r2SCAN meta-GGA run on tetragonal Pt5TlP (space group P4/mmm) finished: computed E_gap = 0.00 eV
HSE06 hybrid DFT run on triclinic C11H11BrN2O2S (space group P-1) finished: computed E_gap = 3.80 eV
r2SCAN+U run on trigonal CrHfSnO6 (space group P-31c) finished: computed E_gap = 0.36 eV
HSE06 hybrid DFT run on NiRhAs (space group P4/nmm) finished: computed E_gap = 0.00 eV
HSE06 hybrid DFT run on La3NpO6Cl3 (space group P63/m) finished: computed E_gap = 3.14 eV
HSE06 hybrid DFT run on Rb2Ag2HgCl6 (space group R-3m) finished: computed E_gap = 2.26 eV
HSE06 hybrid DFT run on Ba3Ta2VO9 (space group P-3m1) finished: computed E_gap = 1.95 eV
HSE06 hybrid DFT run on monoclinic C10H18O7 (space group P2_1) finished: computed E_gap = 6.63 eV
r2SCAN meta-GGA run on descloizite (PbZnVO4(OH)) finished: computed E_gap = 3.14 eV
HSE06 hybrid DFT run on tetragonal Sn2MoO6 (space group P4_2/mnm) finished: computed E_gap = 1.91 eV
r2SCAN meta-GGA run on rhombohedral ordered Ba0.2Ca0.8 (space group R-3m) finished: computed E_gap = 0.00 eV
HSE06 hybrid DFT run on C16H18ClNO2S (space group P-1) finished: computed E_gap = 4.71 eV
HSE06 hybrid DFT run on orthorhombic Bi2ZrO5 (space group Pnma) finished: computed E_gap = 2.41 eV
HSE06 hybrid DFT run on orthorhombic CuAsSe (space group Pnma) finished: computed E_gap = 0.15 eV
HSE06 hybrid DFT run on cubic ordered Cu4Se2.5S0.5 (space group F-43m) finished: computed E_gap = 0.00 eV
r2SCAN meta-GGA run on monoclinic Ag2HfF7 (space group C2/c) finished: computed E_gap = 0.34 eV